According to PBEsol, Ti2VC2 [R-3m] has a wavenumber of the lowest-lying optical phonon at the Brillouin zone centre (negative if imaginary) of 172.6 1/cm. According to PET-OMAD-S+D3(BJ) (machine-learned potential), AlPS4 (aluminum thiophosphate) [I222] (remark: doubtful: it relaxed to a cell whose proportions differ from the given one's by over 8%) has a relative energy E_rel (reference: I-4 structure) of 23.58 meV/atom.